formula  space group  method  volume per atom [Å³/atom]
GaAlIn3P5  #6  SOGGA  23